[PBEsol] monoclinic Fe4MnNi2Pt3 in C2/m, Co_Ni center, 1/6 substitution: ΔE_sub = 0.33 eV
[mBEEF] tetragonal Ag6GeO8S in I41/amd, Cd_Ag center (4-fold site), 1/12 substitution (remark: doubtful: it includes the strain energy of another functional's geometry): ΔE_sub = -0.98 eV
[LDA] rhombohedral S4Te3Zn7 in R3m, I_Te center (site 1 of 3), 1/9 substitution (remark: doubtful: it includes the strain energy of another functional's geometry): ΔE_sub = 0.74 eV
[PBEsol] Ti6MoCo5 in Immm, Hf substituting for Ti (8-fold site), 1 in 12: ΔE_sub = 0.27 eV
[PBEsol] cubic CoGaMo in F-43m, W_Mo center, 1/8 substitution: ΔE_sub = 0.20 eV
[PBEsol] triclinic lanthanum disilicate in P1, P_O center (site 1 of 14), 1/28 substitution: ΔE_sub = 6.58 eV
[r2SCAN+D3(BJ)] VSnS2Se2 in Cm, N substituting for Se (next to 1 Sn and 2 V), 1 in 12: ΔE_sub = 0.84 eV
[HSE06] Ag2CdGeS4 in Pmn21, Br substituting for S (site 2 of 3), 1 in 16: ΔE_sub = 1.09 eV
[AM05] fluorite-type platinum dialuminide in Fm-3m, Pd_Al center, 1/16 substitution (remark: doubtful: it includes the strain energy of another functional's geometry): ΔE_sub = 1.02 eV
[PBEsol] hexagonal CuHf5Sb3 in P63/mcm, Si_Sb center, 1/12 substitution: ΔE_sub = -0.30 eV
[HSE06] AuTlS2 in P4/mbm, Ag substituting for Au, 1 in 8 (remark: doubtful: it includes the strain energy of another functional's geometry): ΔE_sub = 0.81 eV
[r2SCAN] tetragonal RuTa6V in I4/mmm, Sn_V center, 1/4 substitution: ΔE_sub = 1.02 eV